Relaxed structures from a DFT study of an O vacancy holding one H in amorphous In-Si-Zn oxide (In:Si:Zn = 3:1:2)

They can include metastable forms and reference structures, such as a clean host or a free molecule. Learned potentials proposed many of the starting structures, and made any amorphous part.

A periodic cell (HIn30O84Si10Zn20, charge +1), relaxed in r2SCAN:
145
Lattice="12.3342 0 0 0 12.3342 0 0 0 12.3342" pbc="T T T"
In 7.121 4.091 0.454
O 5.239 4.826 0.538
O 8.524 5.564 0.594
O 2.304 8.615 0.632
Zn 9.366 11.193 0.575
Zn 1.697 6.805 0.788
O 5.983 11.346 0.998
Zn 0.223 11.344 1.095
Zn 5.748 9.475 1.206
O 10.976 0.077 1.255
In 11.142 2.275 1.265
Zn 8.068 7.317 1.344
In 3.832 11.809 1.304
O 2.563 2.753 1.414
O 10.963 4.516 1.477
O 10.252 7.564 1.47
O 7.206 1.348 1.665
In 3.494 4.579 1.678
O 0.014 9.217 2.007
O 1.835 11.808 2.028
O 1.718 5.68 2.33
O 6.886 8.506 2.363
O 4.099 9.827 2.408
O 7.687 3.731 2.527
O 8.578 11.151 2.469
Zn 1.741 1.519 2.629
Zn 9.26 4.958 2.623
Si 11.197 8.208 2.619
In 2.006 9.565 2.712
O 9.595 1.905 2.785
Si 7.967 2.171 2.828
O 0.023 2.561 2.92
In 6.576 12.045 2.97
Zn 10.144 12.112 2.985
O 4.57 0.226 3.138
In 12.245 4.911 3.174
O 8.326 6.525 3.347
O 11.792 7.061 3.637
In 8.295 9.389 3.613
O 3.999 4.917 3.655
O 10.351 9.107 3.752
In 4.961 8.84 4.037
O 2.854 8.042 4.122
O 7.419 1.435 4.162
O 10.383 4.36 4.221
Zn 2.509 6.104 4.23
O 6.566 10.383 4.331
O 2.202 1.309 4.465
O 10.995 0.045 4.614
In 10.902 2.272 4.589
O 5.831 7.029 4.61
O 1.632 10.683 4.611
Si 7.446 6.744 4.68
In 3.444 12.026 4.8
O 1.013 4.827 5.021
Zn 0.607 0.018 5.21
In 5.143 4.994 5.356
O 8.184 8.038 5.409
O 7.432 5.34 5.541
In 11.007 8.052 5.556
O 4.196 10.167 5.609
In 2.042 3.061 5.659
O 4.292 3.068 5.845
O 0.139 1.987 5.856
In 2.328 9.079 5.912
Zn 7.997 1.404 6.04
In 9.388 4.726 6.045
O 5.029 0.502 6.073
Zn 10.013 11.558 6.093
O 9.545 2.589 6.243
O 3.121 5.609 6.281
O 0.637 7.875 6.336
In 6.148 11.093 6.28
O 8.121 11.842 6.423
Zn 0.536 5.856 6.643
O 10.754 6.249 6.661
O 10.134 9.599 6.748
Si 5.101 1.986 6.751
O 2.018 0.067 6.947
O 6.656 2.426 7.012
O 5.385 5.758 7.414
O 11.356 12.122 7.416
O 3.559 7.819 7.523
In 8.223 8.949 7.465
O 6.229 9.503 7.532
Si 3.802 6.207 7.624
O 1.675 3.036 7.725
In 0.305 1.413 7.844
O 1.781 9.902 7.8
O 8.981 4.657 8.146
Zn 9.539 2.764 8.247
Si 2.241 11.397 8.192
O 4.552 1.983 8.28
Zn 0.798 8.244 8.341
O 0.372 6.276 8.647
O 8.428 7.238 8.561
In 7.095 5.679 8.677
In 10.766 10.674 8.744
Zn 3.148 3.25 8.8
In 4.472 9.207 8.763
O 3.769 11.236 8.762
In 10.389 6.246 8.881
O 11.356 2.582 9.044
O 3.263 5.508 9.016
O 8.781 10.098 9.244
O 8.482 1.655 9.323
In 6.487 2.227 9.253
O 11.823 9.075 9.398
O 1.339 12.105 9.401
O 6.385 4.209 9.954
Zn 7.41 11.18 10.014
O 6.086 0.269 10.089
O 5.756 6.887 10.152
O 5.998 9.569 10.227
O 3.036 8.532 10.272
O 11.226 12.148 10.271
O 10.829 4.751 10.449
In 1.387 5.608 10.362
Si 11.556 3.303 10.493
Zn 4.259 11.952 10.511
O 3.744 3.25 10.57
Zn 9.641 0.934 10.686
O 10.174 7.288 10.701
Zn 8.942 8.763 10.776
Si 0.425 12.01 10.8
O 0.792 3.583 10.858
In 4.597 5.155 10.861
Si 6.065 8.183 11.084
In 11.815 8.769 11.466
O 10.721 2.396 11.59
O 0.594 10.623 11.634
O 8.326 12.141 11.594
O 0.932 0.874 11.751
In 2.496 2.234 11.777
H 7.181 2.607 11.785
O 0.232 6.816 11.836
Si 3.323 9.033 11.773
O 3.583 10.629 11.83
O 2.799 5.618 11.939
O 7.442 8.172 11.909
O 10.103 9.763 11.98
O 4.225 0.883 12.072
In 6.475 0.694 12.165
O 4.828 8.314 12.2
In 10.546 5.929 12.261

A periodic cell (HIn30O84Si10Zn20, charge +1), relaxed in HSE06:
145
Lattice="12.3342 0 0 0 12.3342 0 0 0 12.3342" pbc="T T T"
In 7.101 4.1 0.472
O 5.22 4.818 0.531
O 8.517 5.548 0.578
O 2.322 8.623 0.614
Zn 9.393 11.19 0.573
Zn 1.676 6.824 0.79
O 6.001 11.343 1.005
Zn 0.345 11.647 0.983
O 10.986 0.134 1.25
Zn 5.749 9.463 1.215
In 11.093 2.331 1.291
Zn 8.075 7.307 1.331
In 3.869 11.804 1.313
O 2.569 2.783 1.403
O 10.956 4.528 1.489
O 10.246 7.51 1.493
O 7.226 1.337 1.659
In 3.487 4.607 1.678
O 0.068 9.031 2.045
O 1.887 11.846 2.042
O 1.704 5.68 2.334
O 6.918 8.511 2.349
O 4.092 9.817 2.411
O 7.684 3.723 2.517
O 8.605 11.147 2.483
Zn 9.257 4.965 2.636
Zn 1.77 1.591 2.661
Si 11.196 8.126 2.651
In 1.991 9.569 2.69
O 9.588 1.914 2.805
Si 7.962 2.169 2.825
O 0.012 2.576 2.923
In 6.602 12.036 2.965
Zn 10.172 12.118 2.975
O 4.599 0.205 3.144
In 12.244 4.893 3.199
O 8.307 6.516 3.349
O 4.016 4.937 3.642
In 8.304 9.38 3.605
O 11.709 6.974 3.701
O 10.353 9.068 3.754
In 4.942 8.85 4.048
O 7.404 1.437 4.15
O 2.845 8.054 4.128
O 10.375 4.338 4.238
Zn 2.515 6.106 4.227
O 6.57 10.375 4.315
O 2.224 1.323 4.48
O 10.999 0.048 4.618
In 10.898 2.27 4.607
O 5.823 7.046 4.604
O 1.651 10.69 4.586
Si 7.432 6.751 4.676
In 3.453 12.027 4.785
O 1.024 4.81 5.038
Zn 0.615 0.013 5.204
In 5.132 5.005 5.355
O 8.173 8.038 5.405
O 7.419 5.346 5.532
In 10.978 8.036 5.572
O 4.193 10.174 5.6
In 2.034 3.049 5.685
O 0.135 1.975 5.856
O 4.292 3.077 5.857
In 2.311 9.089 5.893
Zn 7.988 1.416 6.026
In 9.366 4.726 6.045
O 5.022 0.502 6.078
Zn 10.011 11.551 6.097
O 9.54 2.596 6.249
In 6.158 11.102 6.248
O 3.144 5.628 6.272
O 0.615 7.888 6.333
O 8.117 11.853 6.391
Zn 0.513 5.867 6.642
O 10.734 6.239 6.678
Si 5.097 1.985 6.752
O 10.113 9.579 6.758
O 2.005 0.05 6.927
O 6.649 2.415 7.016
O 5.393 5.764 7.411
O 11.342 12.107 7.43
O 3.581 7.824 7.527
In 8.206 8.934 7.474
O 6.24 9.548 7.529
Si 3.815 6.216 7.621
O 1.674 2.99 7.731
In 0.286 1.399 7.837
O 1.793 9.893 7.779
O 8.965 4.659 8.143
Si 2.241 11.388 8.168
O 4.556 1.984 8.281
Zn 9.538 2.772 8.256
Zn 0.773 8.249 8.339
O 8.407 7.223 8.552
In 7.08 5.671 8.688
O 0.363 6.275 8.66
In 4.477 9.223 8.748
In 10.751 10.659 8.744
Zn 3.158 3.266 8.786
O 3.756 11.24 8.762
In 10.367 6.221 8.884
O 3.262 5.501 8.998
O 11.359 2.572 9.054
In 6.487 2.223 9.246
O 8.782 10.087 9.244
O 8.475 1.674 9.338
O 11.853 9.117 9.432
O 1.324 12.095 9.363
O 6.356 4.196 9.934
Zn 7.409 11.168 10.027
O 6.093 0.277 10.108
O 5.751 6.862 10.167
O 6.002 9.546 10.208
O 3.068 8.561 10.263
O 11.221 12.143 10.259
In 1.371 5.609 10.37
Si 11.56 3.299 10.498
O 10.823 4.739 10.455
Zn 4.265 11.956 10.513
O 3.709 3.259 10.573
Zn 9.64 0.947 10.694
O 10.181 7.272 10.682
Si 0.422 11.99 10.75
Zn 8.953 8.746 10.777
O 0.789 3.586 10.86
In 4.58 5.146 10.86
Si 6.062 8.17 11.074
In 11.824 8.784 11.493
O 10.743 2.392 11.604
O 0.589 10.639 11.633
O 8.334 12.136 11.598
O 0.964 0.835 11.72
In 2.509 2.228 11.788
H 7.17 2.625 11.797
O 0.218 6.825 11.832
Si 3.343 9.043 11.766
O 3.605 10.637 11.84
O 2.788 5.637 11.925
O 7.439 8.16 11.89
O 10.101 9.728 12.006
O 4.234 0.885 12.088
In 6.487 0.688 12.171
O 4.839 8.32 12.196
In 10.537 5.931 12.256

A periodic cell (In30O85Si10Zn20), relaxed in r2SCAN:
145
Lattice="12.3342 0 0 0 12.3342 0 0 0 12.3342" pbc="T T T"
In 7.111 4.044 0.531
O 5.261 4.892 0.549
O 8.524 5.537 0.64
O 2.314 8.641 0.615
Zn 9.421 11.182 0.583
Zn 1.681 6.844 0.802
O 6.006 11.361 1.028
Zn 0.35 11.645 0.979
O 10.99 0.122 1.248
Zn 5.755 9.487 1.214
In 11.103 2.319 1.265
Zn 8.058 7.301 1.341
In 3.875 11.834 1.317
O 2.573 2.803 1.418
O 10.975 4.518 1.468
O 10.236 7.51 1.502
O 7.195 1.376 1.727
In 3.502 4.638 1.655
O 0.063 9.054 2.004
O 1.881 11.85 2.05
O 1.716 5.707 2.337
O 6.909 8.515 2.351
O 4.098 9.83 2.404
O 8.608 11.155 2.48
O 7.682 3.738 2.614
Zn 9.26 4.977 2.629
Si 11.203 8.143 2.638
Zn 1.782 1.597 2.665
In 1.989 9.602 2.696
O 9.602 1.912 2.803
Si 7.974 2.173 2.89
O 0.024 2.565 2.912
In 6.6 12.056 2.997
Zn 10.171 12.124 2.976
O 4.59 0.219 3.179
In 12.252 4.891 3.175
O 8.326 6.529 3.383
In 8.316 9.39 3.607
O 3.978 4.913 3.673
O 11.748 6.995 3.685
O 10.375 9.087 3.751
In 4.952 8.867 4.049
O 2.853 8.064 4.131
O 7.465 1.411 4.225
O 10.381 4.35 4.213
Zn 2.491 6.124 4.231
O 6.577 10.38 4.34
O 2.252 1.368 4.478
O 11.015 0.048 4.609
In 10.924 2.271 4.597
O 5.834 7.046 4.601
O 1.637 10.713 4.607
Si 7.449 6.768 4.71
In 3.461 12.078 4.86
O 1.008 4.806 5.013
Zn 0.61 0.012 5.254
In 5.135 5.012 5.358
O 8.186 8.073 5.415
O 7.441 5.388 5.612
In 11.018 8.029 5.567
O 4.198 10.196 5.624
In 2.078 3.086 5.692
O 0.17 1.985 5.861
O 4.328 3.105 5.949
In 2.316 9.112 5.912
In 9.407 4.718 6.045
O 5.073 0.541 6.128
Zn 8.018 1.385 6.13
Zn 10.044 11.556 6.085
O 9.578 2.583 6.238
O 3.018 5.64 6.307
O 0.646 7.881 6.345
In 6.156 11.107 6.292
O 8.153 11.798 6.431
Zn 0.599 5.861 6.653
O 10.782 6.231 6.669
O 10.174 9.599 6.747
Si 5.17 2.017 6.846
O 2.098 0.082 6.919
O 6.715 2.47 7.054
O 5.332 5.876 7.33
O 11.453 12.091 7.368
O 3.497 7.868 7.53
In 8.248 8.987 7.46
O 6.242 9.495 7.522
Si 3.75 6.255 7.615
O 1.718 3.031 7.754
O 1.727 9.949 7.781
In 0.324 1.435 7.855
O 9.004 4.647 8.145
Zn 9.548 2.762 8.249
Si 2.271 11.412 8.172
O 4.627 1.984 8.371
Zn 0.829 8.244 8.36
In 7.085 5.723 8.546
O 8.453 7.238 8.486
O 0.394 6.274 8.664
In 10.813 10.667 8.719
Zn 3.22 3.253 8.808
In 4.512 9.194 8.775
O 3.779 11.211 8.761
In 10.398 6.234 8.878
O 11.382 2.614 9.034
O 3.263 5.55 9.015
O 8.534 1.49 9.159
O 8.832 10.088 9.245
In 6.585 2.269 9.444
O 11.868 9.088 9.433
O 1.372 12.163 9.369
O 6.234 4.321 9.715
Zn 7.456 11.195 9.98
O 6.11 0.213 10.081
O 5.742 6.963 10.101
O 6.03 9.602 10.234
O 11.242 12.167 10.222
O 3.052 8.557 10.269
In 1.419 5.595 10.378
Si 11.558 3.309 10.499
O 10.818 4.748 10.459
Zn 4.308 11.947 10.51
O 3.684 3.339 10.611
Zn 9.593 0.958 10.678
O 10.175 7.286 10.685
Si 0.435 12.024 10.743
In 4.635 5.204 10.85
Zn 8.984 8.786 10.795
O 0.785 3.59 10.891
Si 6.09 8.211 11.074
O 7.174 2.537 11.536
In 11.874 8.786 11.507
O 10.729 2.377 11.574
O 0.62 10.661 11.611
O 8.382 12.07 11.59
O 0.929 0.865 11.748
In 2.517 2.227 11.793
O 0.232 6.811 11.838
Si 3.348 9.049 11.77
O 3.613 10.64 11.841
O 7.468 8.162 11.896
O 2.828 5.686 11.954
O 10.149 9.721 12.038
O 4.194 0.881 12.067
In 6.542 0.681 12.167
O 4.854 8.332 12.198
In 10.528 5.938 12.254

A periodic cell (HIn30O84Si10Zn20, net moment 1 μB), relaxed in r2SCAN:
145
Lattice="12.3342 0 0 0 12.3342 0 0 0 12.3342" pbc="T T T"
In 7.269 4.007 0.368
O 5.329 4.708 0.532
O 8.567 5.614 0.686
Zn 1.715 6.636 0.841
O 2.318 8.456 0.753
O 5.994 11.217 1.091
O 11.147 0.124 1.218
Zn 0.283 11.189 1.173
In 11.209 2.33 1.265
Zn 5.733 9.335 1.285
O 2.684 2.67 1.41
Zn 8.135 7.374 1.362
O 10.29 7.62 1.447
In 3.85 11.707 1.357
O 11.024 4.534 1.477
O 7.124 1.367 1.635
In 3.651 4.473 1.768
O 0.032 9.256 2.045
O 1.874 11.746 2.069
O 1.863 5.548 2.397
O 6.976 8.487 2.415
O 4.128 9.734 2.503
Zn 1.755 1.458 2.592
O 7.678 3.725 2.56
Zn 9.241 4.955 2.642
Si 11.223 8.211 2.631
O 9.597 1.895 2.675
Si 7.961 2.15 2.767
In 2.043 9.441 2.775
O 8.487 11.218 2.764
Zn 10.107 12.1 2.805
O 0.055 2.545 2.937
In 6.557 12.02 3.062
O 4.543 0.169 3.198
In 12.272 4.908 3.179
O 8.427 6.533 3.461
O 11.862 7.041 3.58
O 4.213 4.928 3.724
In 8.303 9.428 3.708
O 10.378 9.068 3.786
O 7.475 1.402 4.116
O 10.383 4.311 4.213
O 2.884 7.958 4.216
In 4.972 8.816 4.194
Zn 2.634 5.979 4.328
O 2.057 1.194 4.454
O 6.518 10.353 4.489
O 10.886 0.013 4.56
In 10.834 2.222 4.556
O 1.572 10.603 4.618
O 5.912 7.038 4.691
Si 7.522 6.798 4.764
In 3.374 11.994 4.856
O 0.958 4.757 4.999
Zn 0.5 12.289 5.127
In 5.446 4.71 5.351
O 8.264 8.093 5.485
In 10.941 8.086 5.607
In 1.862 2.97 5.666
O 7.538 5.431 5.687
O 4.126 10.169 5.711
O 3.967 3.034 5.762
O 0.021 1.916 5.89
In 2.276 9.051 5.94
Zn 7.838 1.554 6.016
O 5.018 0.546 6.058
In 9.479 4.728 6.069
Zn 9.88 11.666 6.117
O 9.487 2.584 6.258
O 6.412 2.882 6.319
O 2.79 5.594 6.42
O 0.57 7.905 6.355
In 6.076 11.123 6.411
Si 5.005 2.094 6.572
Zn 0.681 5.894 6.641
O 10.767 6.279 6.696
O 8.003 12.048 6.679
O 10.083 9.695 6.773
O 2.048 12.325 6.936
O 5.28 5.616 7.328
O 11.269 12.152 7.438
O 3.543 7.733 7.545
O 6.199 9.439 7.537
Si 3.727 6.112 7.615
In 8.212 9.032 7.56
O 1.634 2.914 7.774
In 0.256 1.355 7.888
O 1.784 9.849 7.852
O 4.663 2.138 8.149
Zn 9.438 2.748 8.249
O 8.994 4.676 8.178
Si 2.286 11.346 8.195
Zn 0.813 8.217 8.385
In 7.076 5.693 8.576
O 8.409 7.271 8.57
O 0.396 6.29 8.674
Zn 3.122 3.268 8.784
In 4.441 9.081 8.78
In 10.816 10.682 8.768
O 3.806 11.145 8.755
In 10.384 6.295 8.904
O 11.274 2.597 9.014
O 3.28 5.409 9.051
O 8.151 1.784 9.279
O 8.778 10.305 9.283
O 11.774 9.018 9.39
O 1.37 12.051 9.389
Zn 7.934 12.042 9.552
In 6.009 2.294 9.718
O 6.419 4.338 9.99
O 6.102 0.17 10.065
O 5.707 6.932 10.079
O 5.775 9.576 10.297
Si 11.627 3.332 10.425
O 10.916 4.795 10.44
In 1.404 5.626 10.375
O 2.944 8.375 10.36
O 11.316 12.075 10.373
O 3.96 3.108 10.507
Zn 4.472 11.537 10.576
O 0.88 3.545 10.733
O 10.123 7.333 10.74
Zn 8.899 8.905 10.838
Si 0.539 11.952 10.833
In 4.638 5.183 10.902
Zn 8.975 2.058 11.048
Si 6.009 8.185 11.083
O 8.506 0.238 11.508
In 11.806 8.732 11.467
H 6.557 2.364 11.64
O 10.809 2.47 11.58
O 1.063 0.841 11.736
O 0.681 10.555 11.669
In 2.685 2.111 11.771
O 2.822 5.503 11.936
O 0.251 6.79 11.879
O 7.406 8.193 11.876
Si 3.293 8.867 11.855
O 3.558 10.459 11.931
O 10.15 9.825 11.993
Zn 10.106 11.69 12.022
O 4.26 0.676 12.058
In 6.514 0.449 12.196
In 10.545 5.942 12.275
O 4.812 8.158 12.263

A periodic cell (HIn30O84Si10Zn20, net moment 1 μB), relaxed in HSE06:
145
Lattice="12.3342 0 0 0 12.3342 0 0 0 12.3342" pbc="T T T"
In 7.265 4.037 0.382
O 5.309 4.687 0.536
O 8.586 5.621 0.671
Zn 1.734 6.619 0.814
O 2.332 8.446 0.757
O 6.011 11.22 1.109
O 11.156 0.133 1.224
Zn 0.3 11.194 1.177
In 11.197 2.345 1.272
Zn 8.172 7.388 1.346
Zn 5.75 9.329 1.292
O 2.705 2.666 1.421
O 10.324 7.625 1.438
In 3.87 11.688 1.38
O 11.039 4.546 1.478
O 7.145 1.361 1.628
In 3.673 4.448 1.807
O 0.047 9.265 2.081
O 1.894 11.758 2.063
O 1.892 5.531 2.383
O 7.03 8.506 2.393
O 7.693 3.727 2.54
O 4.134 9.717 2.509
Zn 1.755 1.458 2.604
Zn 9.26 4.962 2.639
Si 11.246 8.197 2.636
O 9.604 1.907 2.684
Si 7.969 2.155 2.754
In 2.056 9.428 2.774
O 8.508 11.231 2.827
Zn 10.124 12.119 2.82
O 0.052 2.548 2.927
In 6.575 12.023 3.063
O 4.56 0.144 3.212
In 12.294 4.905 3.175
O 8.435 6.535 3.45
O 11.891 7.02 3.556
O 4.239 4.911 3.744
In 8.309 9.427 3.714
O 10.38 9.025 3.796
O 7.462 1.421 4.096
O 10.4 4.314 4.221
O 2.882 7.965 4.224
In 4.962 8.832 4.212
Zn 2.655 5.977 4.326
O 2.062 1.194 4.469
O 6.512 10.35 4.476
O 10.904 0.034 4.574
In 10.847 2.238 4.564
O 1.595 10.602 4.602
Si 7.511 6.806 4.733
O 5.91 7.06 4.652
In 3.377 11.992 4.854
O 0.975 4.742 4.995
Zn 0.514 12.291 5.146
In 5.456 4.692 5.365
O 8.246 8.092 5.474
O 7.524 5.427 5.636
In 10.922 8.09 5.623
In 1.854 2.957 5.686
O 4.124 10.173 5.71
O 3.949 3.035 5.793
O 0.016 1.925 5.903
In 2.268 9.059 5.928
Zn 7.836 1.572 5.989
O 5.002 0.544 6.072
In 9.457 4.743 6.052
Zn 9.881 11.67 6.121
O 9.479 2.609 6.248
O 6.392 2.878 6.301
O 0.555 7.915 6.338
O 2.79 5.622 6.419
In 6.091 11.136 6.381
Si 4.994 2.09 6.58
Zn 0.693 5.904 6.629
O 7.997 12.064 6.631
O 10.732 6.29 6.696
O 10.06 9.687 6.777
O 2.019 12.299 6.926
O 5.287 5.619 7.319
O 6.207 9.49 7.543
O 11.251 12.155 7.459
Si 3.736 6.116 7.613
O 3.573 7.734 7.555
In 8.197 9.026 7.562
O 1.636 2.873 7.784
O 1.802 9.828 7.84
In 0.226 1.361 7.897
O 4.682 2.138 8.159
Zn 9.412 2.763 8.245
O 8.958 4.689 8.155
Si 2.265 11.335 8.189
Zn 0.776 8.22 8.361
In 7.053 5.695 8.605
O 8.38 7.268 8.565
O 0.376 6.29 8.667
Zn 3.129 3.261 8.78
In 4.429 9.105 8.773
In 10.797 10.698 8.784
O 3.776 11.152 8.772
In 10.347 6.277 8.895
O 11.246 2.595 9.023
O 3.282 5.391 9.031
O 8.14 1.785 9.288
O 8.774 10.308 9.273
O 11.792 9.065 9.391
O 1.335 12.03 9.369
Zn 7.923 12.036 9.587
In 6.011 2.281 9.731
O 6.392 4.322 9.982
O 6.092 0.164 10.092
O 5.709 6.892 10.109
O 5.765 9.543 10.283
Si 11.592 3.343 10.428
O 10.848 4.787 10.434
In 1.39 5.623 10.352
O 2.967 8.396 10.368
O 11.313 12.079 10.386
O 3.942 3.086 10.518
Zn 4.457 11.536 10.588
O 0.833 3.581 10.724
O 10.137 7.333 10.714
Zn 8.901 8.899 10.833
Si 0.536 11.951 10.828
In 4.622 5.155 10.904
Zn 8.954 2.055 11.063
Si 6.002 8.164 11.081
In 11.807 8.734 11.445
O 8.5 0.23 11.521
H 6.568 2.36 11.64
O 10.791 2.483 11.595
O 1.089 0.845 11.699
O 0.675 10.563 11.672
In 2.72 2.081 11.802
O 2.81 5.513 11.883
O 0.247 6.798 11.861
O 7.404 8.19 11.858
Si 3.31 8.865 11.864
O 10.161 9.82 11.975
O 3.578 10.452 11.958
Zn 10.113 11.688 12.031
O 4.272 0.659 12.092
In 6.512 0.447 12.208
In 10.556 5.95 12.264
O 4.823 8.153 12.273

A periodic cell (HIn30O84Si10Zn20, charge -1), relaxed in r2SCAN:
145
Lattice="12.3342 0 0 0 12.3342 0 0 0 12.3342" pbc="T T T"
In 7.423 3.971 0.331
O 5.419 4.656 0.502
O 8.602 5.678 0.798
Zn 1.722 6.607 0.845
O 2.324 8.428 0.761
O 5.991 11.238 1.061
O 11.142 0.128 1.218
In 11.181 2.338 1.244
Zn 0.273 11.199 1.169
Zn 5.753 9.354 1.259
In 3.84 11.695 1.337
O 2.704 2.674 1.404
Zn 8.142 7.421 1.383
O 10.319 7.676 1.443
O 11.052 4.534 1.469
O 7.083 1.382 1.672
In 3.719 4.467 1.726
O 0.046 9.285 2.071
O 1.871 11.733 2.069
O 1.893 5.519 2.392
O 6.968 8.504 2.432
O 4.141 9.725 2.488
Zn 1.755 1.465 2.573
Si 11.245 8.226 2.646
O 9.58 1.896 2.674
O 7.663 3.741 2.657
Zn 9.211 4.981 2.678
Si 7.94 2.164 2.794
In 2.056 9.445 2.77
O 8.485 11.198 2.752
Zn 10.087 12.11 2.789
O 0.043 2.529 2.92
In 6.556 12.019 3.043
O 4.535 0.151 3.184
In 12.282 4.898 3.162
O 8.475 6.575 3.555
O 11.893 7.04 3.562
O 4.244 4.94 3.698
In 8.31 9.429 3.733
O 10.391 9.061 3.815
O 7.49 1.371 4.135
O 10.388 4.312 4.214
O 2.896 7.958 4.21
In 4.986 8.816 4.18
Zn 2.646 5.971 4.301
O 2.057 1.186 4.436
O 10.877 0.004 4.55
In 10.824 2.216 4.541
O 6.516 10.362 4.487
O 1.575 10.602 4.622
O 5.93 7.044 4.71
Si 7.538 6.826 4.834
In 3.375 11.989 4.848
O 0.953 4.744 4.985
Zn 0.494 12.284 5.114
In 5.463 4.711 5.329
O 8.249 8.143 5.539
In 1.858 2.959 5.639
In 10.943 8.091 5.632
O 3.966 3.038 5.738
O 4.129 10.164 5.705
O 7.554 5.465 5.771
O 0.018 1.9 5.869
In 2.282 9.046 5.94
O 5.026 0.548 6.033
Zn 7.845 1.554 6.03
In 9.503 4.716 6.081
Zn 9.886 11.668 6.119
O 9.497 2.577 6.275
O 6.407 2.887 6.306
O 2.768 5.613 6.398
O 0.576 7.901 6.355
In 6.08 11.125 6.413
Si 4.998 2.095 6.554
Zn 0.677 5.887 6.635
O 10.782 6.277 6.7
O 8.011 12.037 6.667
O 10.095 9.699 6.799
O 2.061 12.332 6.935
O 5.26 5.64 7.283
O 11.29 12.144 7.429
O 3.522 7.742 7.541
O 6.197 9.438 7.536
Si 3.711 6.117 7.594
In 8.214 9.056 7.606
O 1.629 2.925 7.74
O 1.744 9.862 7.839
In 0.251 1.366 7.877
O 4.642 2.115 8.126
O 9.026 4.673 8.184
Si 2.281 11.345 8.191
Zn 9.433 2.739 8.298
Zn 0.821 8.207 8.391
In 7.085 5.677 8.51
O 8.417 7.262 8.561
O 0.398 6.283 8.683
O 3.796 11.112 8.747
Zn 3.113 3.269 8.758
In 4.45 9.065 8.783
In 10.836 10.674 8.766
In 10.39 6.288 8.928
O 11.297 2.63 8.992
O 3.275 5.416 9.029
O 8.154 1.789 9.318
O 8.796 10.322 9.307
O 11.776 8.999 9.398
O 1.387 12.061 9.394
Zn 7.987 12.089 9.615
In 6.007 2.239 9.694
O 6.351 4.3 9.829
O 6.106 0.09 10.024
O 5.742 6.893 10.094
O 5.779 9.533 10.294
Si 11.628 3.327 10.433
In 1.437 5.627 10.378
O 2.946 8.33 10.366
O 11.329 12.066 10.354
O 3.9 3.108 10.481
O 10.91 4.791 10.466
Zn 4.474 11.513 10.572
O 0.886 3.556 10.727
O 10.115 7.341 10.76
Si 0.544 11.949 10.832
In 4.682 5.125 10.889
Zn 8.905 8.933 10.866
Si 6.019 8.15 11.089
Zn 8.827 2.265 11.225
O 8.499 0.324 11.541
In 11.8 8.734 11.481
H 6.147 2.244 11.579
O 10.845 2.422 11.555
O 1.044 0.834 11.749
O 0.689 10.551 11.667
In 2.66 2.112 11.76
O 2.867 5.497 11.943
O 0.261 6.788 11.88
O 7.411 8.21 11.893
Si 3.304 8.825 11.86
O 3.573 10.412 11.926
O 4.172 0.626 12.02
O 10.164 9.873 11.987
Zn 10.093 11.751 11.993
In 6.48 0.506 12.179
In 10.541 5.95 12.298
O 4.824 8.123 12.272
